DFT results

4H-silicon carbide, antisite Si on the C sublattice neighboring a native C interstitial, 4H polytype, charge +1, spin 1/2, on the quasi-cubic site of C, about Cs symmetry, nucleus: C with 4 Si at 1.82 to 1.87 Å, 2.7 Å from the atom with the most spin, mean of 2 alike by r2SCAN on HSE06 geometries (remark: this charge is never the stable one; in a test radical the isotropic part was over 25% off the all-electron value) -> ¹³C isotropic hyperfine parameter a_iso 14.0 MHz, ¹³C anisotropic hyperfine parameter b (A∥ = a + 2b) 2.04 MHz
C (Fd-3m), Li on C's site, charge +1, spin 1, about C3v symmetry, nucleus: C with 4 C at 1.47 to 1.55 Å, 1.47 Å from the atom with the most spin, mean of 6 alike by r2SCAN on HSE06 geometries (remark: may be spin-contaminated; in a test radical the isotropic part was over 25% off the all-electron value) -> ¹³C isotropic hyperfine parameter a_iso -8.00 MHz, ¹³C anisotropic hyperfine parameter b (A∥ = a + 2b) 1.32 MHz